Simulation summary

HSE12 run on In4Co in Ibam finished: calculated bandgap = 0.00 eV
hybrid DFT (HSE06) run on AlCo3Nb2 in P4/mmm, No. 123, +4.5% isotropic strain within the (110) plane finished: calculated bandgap = 0.00 eV
MVS run on AgAu2Sb in P4/mmm, No. 123 finished: calculated bandgap = 0.00 eV
hybrid DFT (HSE06) run on TaNbRu4 in P-3m1, on the lattice of TaNbCo4 finished: calculated bandgap = 0.00 eV
r²SCAN+SOC run on Rh7Ti in Fm-3m, No. 225, ε_biax = +2% in the (110) plane, all other strains zero finished: calculated bandgap = 0.00 eV
DFT (r2SCAN) run on GaVCu2O4 in P-6m2, No. 187 (remark: doubtful: the run may have ended in a false, metastable or unconverged electronic or spin state) finished: calculated bandgap = 0.00 eV
DFT (PBEsol) run on Al5N2P2Sb in I-4m2, No. 119 finished: calculated bandgap = 0.00 eV
rev-vdW-DF2 run on rhombohedral Bi2Se3 in R-3m, No. 166, uniaxial strain ∥ [11-20]: +1%, transverse dimensions constant finished: calculated bandgap = 0.16 eV [experiment: unstrained Bi2Se3 (tetradymite, R-3m): band gap 0.27 eV (298 K)]
r²SCAN+D3(BJ) run on C14H4Te12 in P-1, No. 2 finished: calculated bandgap = 0.36 eV
vdW-DF2 run on ZnPt4Co in P4/mmm, No. 123 finished: calculated bandgap = 0.00 eV
hybrid DFT (HSE06) run on CoCu4Al2 in I4mm finished: calculated bandgap = 0.00 eV
DFT (LDA) run on L12 TiAl3 in Pm-3m, -3% uniaxial strain along [110] finished: calculated bandgap = 0.00 eV [experiment: unstrained TiAl3 (phase not stated): band gap 0 eV (metallic, no gap)]
hybrid DFT (HSE06) run on SnS in Amm2 finished: calculated bandgap = 0.00 eV [experiment: SnS (orthorhombic, Pnma): band gap 1.08 eV (single crystal, 300 K, indirect, optical absorption)]
DFT (r2SCAN) run on ZnPd3Sr2Ge4 in P-4m2, No. 115, uniaxial strain ∥ [001]: +1%, transverse dimensions constant finished: calculated bandgap = 0.00 eV
hybrid DFT (HSE06) run on AgSrAsS4 in I-4, No. 82 finished: calculated bandgap = 3.05 eV
hybrid DFT (HSE06) run on Pt5Cr in Pm, No. 6, same cell size and shape as CrAu5 finished: calculated bandgap = 0.00 eV